DFT results

According to DFT (r2SCAN), MnTbSi (space group No. 62) has a mean interband ε″ (800–2500 nm) of 27.

At the DFT (r2SCAN) level, PtIrRhZr (space group No. 47) shows a mean interband ε″ (800–2500 nm) of 30.

According to DFT (r2SCAN), Ti4SnC2P (space group P-6m2) has a mean interband ε″ (800–2500 nm) of 31.

At the DFT (r2SCAN) level, Mo₂WNbB₄ (space group No. 38) shows a mean interband ε″ (800–2500 nm) of 43.

According to DFT (r2SCAN), Zr₂BS (space group No. 194) has a mean interband ε″ (800–2500 nm) of 7.4.

According to DFT (r2SCAN), ordered Sr₀.₇₅Ca₀.₂₅Mg₂ (space group No. 160) has a mean interband ε″ (800–2500 nm) of 36.

At the DFT (r2SCAN) level, ZnAuPdMn (space group No. 119) shows a mean interband ε″ (800–2500 nm) of 27.

According to DFT (r2SCAN), Sn₃Zn₄Ca (space group No. 123) has a mean interband ε″ (800–2500 nm) of 39.